[HSE06 ΔSCF on r²SCAN geometries] amorphous In-Ga-Zn oxide (In:Ga:Zn = 2:3:1), In atom (neighbours O at 2.12, 2.12, 2.18, 2.19, 2.22 and 2.23 Å; nearest metal Ga at 3.14 Å; 2.6 Å from the defect) at interstitial H (charge +1; as a hydroxyl; nearest metals Ga at 2.5 Å, In at 2.6 Å, In at 2.8 Å, In at 2.8 Å and In at 3.1 Å) (remark: not checked against measurements; a learned potential made the glass; without the cell's charged background, about 0.2 eV higher per unit of positive charge): In 3d core-level binding energy shift relative to the In average in the defect-free film = 0.12 eV
[HSE06 ΔSCF on r²SCAN geometries] amorphous In-Zn mixed oxide with a molar In-to-Zn ratio of 2:1, In atom (with a share of the trapped electrons; neighbours O at 2.10, 2.15 and 2.28 Å; H at 1.95 Å; nearest metal In at 2.89 Å; 1.83 Å from the defect) at an O vacancy with one H 3.3 Å away (charge -1; as H on metal; the missing O was bonded to 3 In and 1 Zn; the metals nearest to the vacant site are In at 1.8 Å, In at 1.9 Å, In at 2.0 Å, In at 3.4 Å and In at 3.5 Å) (remark: not checked against measurements; a learned potential made the glass; metals trap two of the electrons, and in HSE06 such forms are almost never as stable as charge +1; without the cell's charged background, about 0.2 eV higher per unit of positive charge): In 3d core-level binding energy shift relative to the In average in the defect-free film = 0.01 eV